Computed values

Formula  Case  Theory  Remark  pre-reactive complex energy relative to the separated reactants (free molecule and empty glass) [eV]
porous OSG (SiCOH) with CH3/Si = 2/3 (Si27C18O45H54 cell)  reaction Si-O + HCl → Si-Cl + H-O of one molecule with one Si-O bond, at one 1.63 Å bond picked for a low product, with the attacked Si bonded to 3 O and 1 C, and the leaving O to 2 Si at an angle of 151° to the bond  r2SCAN+rVV10  not checked against measurements; the glass is a bond-switching model  -0.36